Computed values

1. tetragonal AgCuSn (I4/mmm, No. 139): PBE lattice constant a 4.227 Å, lattice constant c 12.78 Å, density 8.438 g/cm³, mean distance to the nearest neighbour 2.743 Å, shortest distance from Sn to its first shell of neighbours 2.804 Å, longest distance from Sn to its first shell of neighbours 2.992 Å